NbAl3 (I4/mmm), B_i center, p(B2H6) = p(H2) = 1 bar, assuming no compound formation by RPBE on rescaled r²SCAN geometries (remark: not checked against measurements) → log10 of the solubility in B atoms per host atom (100 °C) -15.1, log10 of the solubility in B atoms per host atom (400 °C) -6.3, log10 of the solubility in B atoms per host atom (800 °C) -2.1
Mo2C (Pbcn), B_i center, p(B2H6) = p(H2) = 1 bar, assuming no compound formation by r²SCAN+rVV10 on rescaled r²SCAN geometries (remark: not checked against measurements) → log10 of the solubility in B atoms per host atom (100 °C) -2.7
V (Im-3m), B trapped at a vacancy, equilibrium vacancies, 1 bar B2H6 + 1 bar H2, compound formation excluded by PBEsol on rescaled r²SCAN geometries (remark: not checked against measurements; run without spin, though r2SCAN would give the crystal moments; beyond the dilute limit, so only a formal value) → log10 of the solubility in B atoms per host atom (100 °C) 4.6, log10 of the solubility in B atoms per host atom (400 °C) 5.2, log10 of the solubility in B atoms per host atom (800 °C) 5.6
Ta (Im-3m), B_i center, p(B2H6) = p(H2) = 1 bar, assuming no compound formation by RPBE on rescaled r²SCAN geometries (remark: the same calculation in r2SCAN missed its lab check on heats of solution; beyond the dilute limit, so only a formal value) → log10 of the solubility in B atoms per host atom (100 °C) 6.3, log10 of the solubility in B atoms per host atom (400 °C) 5.9, log10 of the solubility in B atoms per host atom (800 °C) 5.9